Calculated properties

isolated P⁰–Ta⁰ atom pair, energies in the center-of-mass system, classical scattering by the repulsive branch of the lowest state identified by scalar-relativistic PBE0 (remark: not checked against measurements) => elastic momentum-transfer cross section Q_m at 100 eV 3.98 Å², elastic momentum-transfer cross section Q_m at 300 eV 2.46 Å², elastic momentum-transfer cross section Q_m at 1000 eV 1.28 Å², elastic momentum-transfer cross section Q_m at 3000 eV 0.655 Å²
monoclinic HfO2, defect pair of a silicon atom occupying a hafnium lattice site and a native oxygen interstitial, defect charge +1, O site with CN = 3, C1 point symmetry by r²SCAN => length of the defect's O-O bond 1.354 Å, mean separation of the defect's silicon atom from 2 neighbouring oxygen atoms 1.756 Å, net μ_spin 1 μB
gas-phase reaction Rh(acac)(cod) → Rh(cod) + acac, acac: acetylacetonato, cod: 1,5-cyclooctadiene by a collision-limit estimate on r2SCAN-D4//PBE0-D3(BJ) (remark: not checked against measurements) => log10(k∞,max/s⁻¹) at 200 °C -25.7, log10(k∞,max/s⁻¹) at 300 °C -17.4, log10(k∞,max/s⁻¹) at 400 °C -11.6
bare Mo(110), MoCl5 adsorbed on a full inhibitor layer of methanesulfonic acid (bound by MeSO3H → CH3SO3* + ½ H2; 5.9 per nm²), 1.54 nm² cell, gas at 10 Pa by transition-state theory on r2SCAN+rVV10 (remark: not checked against measurements; each molecule is taken to wait as the bound ion; the adsorbed precursor is ionized, so this holds only at about one per cell; with estimated vibrations) => common logarithm of the fraction of sites occupied by the intact molecule at equilibrium at 400 °C, disregarding reactions -2.5
bare (100) face of TiN, reaction [C4H10O3Si]H* + MoO2Cl2 → [C4H10O3Si]MoOCl2(OH)* at a full inhibitor layer of butyltrihydroxysilane (bound by Si(nBu)(OH)3 → SiC4H11O3* + ½ H2; 5.6 per nm²), less one molecule per cell,, surface cell area 1.78 nm² by rev-vdW-DF2//r2SCAN+rVV10 (remark: not checked against measurements) => E(adsorbed products) − E(separated reactants) -1.14 eV
free-standing (110) slab of tetragonal (P42/nmc) ZrO2 with 6 cation layers, Miller indices referred to a 3.6 × 3.6 × 5.2 Å cell, 4 H2O adsorbed per 26 Å² surface cell on each side by r2SCAN+rVV10 (remark: not checked against measurements) => mean surface M–(μ_2-OH) distance 2.22 Å, mean QTAIM charge of surface OH with 2 nearest-neighbour cations -0.69 e, mean Bader charge on H2O at the surface with no bonds to cations 0.00 e
cubic BN in F-43m, hydrogen atom occupying a nitrogen lattice site, net charge -2, off-centre H in the optimised geometry, akin to an interstitial with an adjacent vacancy, scattering by mobile carriers omitted by HSE06 (partly with r2SCAN force constants) + T-matrix and Boltzmann transport (remark: the same calculation in r2SCAN missed its lab check on dopants that give free carriers; the defect's scattering is probably a little low; from a small supercell, whose images affect the defect strongly) => κ_L at 300 K with 1 × 10¹⁷ defects/cm³ 903 W/m·K, lattice thermal conductivity (LTC) with 1 × 10^18 defects/cm^3 at T = 300 K 884 W/m·K, lattice thermal conductivity (LTC) with 1 × 10^19 defects/cm^3 at T = 300 K 747 W/m·K, phononic thermal conductivity at 300 K with 1 × 10²⁰ defects per cubic centimeter 381 W/m·K, lattice thermal conductivity at 300 K for a defect concentration of 1 × 10²¹ cm⁻³ 127 W/m·K
amorphous In-Ga-Zn oxide (In:Ga:Zn = 4:2:3), O atom (bonded to 1 In, 1 Ga and 1 Zn; 3.67 Å from the defect) at interstitial H (charge -1; as a hydroxyl; nearest metals Zn at 2.6 Å, In at 2.6 Å, In at 2.7 Å, Ga at 2.8 Å and Ga at 3.1 Å) by HSE06 on r2SCAN geometries (remark: such values missed their lab check; a learned potential made the glass; it may ionize in a larger cell; metals trap two of the electrons, and in HSE06 such forms are almost never as stable as charge +1) => nuclear quadrupole coupling constant C_Q of ¹⁷O 5.68 MHz